Calculated properties

* reaction HfCp2Cl* → HfCp2* + Cl* on Si-terminated HfSi(210) (axes b < c < a): RPBE//rev-vdW-DF2 (remark: the top lies below the separated reactants or products) activation barrier relative to the adsorbed reactant 0.35 eV
* SiH$_3$CH$_3$* → SiH$_2$CH$_3$* + H* on the Si-terminated CoSi$_2$(111) surface with 1.8 PF$_3$/nm² preadsorbed, 1.12 nm² cell: RPBE//rev-vdW-DF2 (remark: the reactant is unbound in this method, so this means little) activation barrier relative to the adsorbed reactant 0.69 eV
* reaction Ru(CH2CHCHCH2)(PhEt)* → Ru(cyclo[C(CH2CH2)CHCHCHCHCH])(CH2CHCHCH2)* + H* on Ru(10-15) precovered with 5.9 CO per nm², 1.69 nm² cell, PhEt: ethylbenzene: rev-vdW-DF2 (remark: this method missed its lab check on clean surfaces' barriers; an adsorbed state may be short-lived) activation barrier relative to the adsorbed reactant 1.10 eV
* CH$_3$N(CH$_2$)CH$_3$* → CH$_3$N(CH$_2$)CH$_2$* + H* on Al/Cu-terminated θ-CuAl$_2$(101): r²SCAN+rVV10//rev-vdW-DF2 (remark: the same calculation in rev-vdW-DF2 missed its lab check) activation barrier relative to the adsorbed reactant 1.12 eV